DFT results

[Zn(C6H6NO6)(H2O)2]− in water (distorted octahedral, singlet, ligand bound by 1 amine N and 3 carboxyl O; ligand, in any protonation state: nitrilotriacetate) was studied in B3LYP-D4/C-PCM with no outer waters, where its bond distance from zinc to the nearest carboxyl oxygen of the ligand equals 2.075 Å, its d_max(Zn–O_carboxyl) equals 2.089 Å, its Zn–N(amine) bond length equals 2.196 Å, its r_min(Zn–O_water) equals 2.118 Å and its longest Zn–OH2 bond length equals 2.210 Å.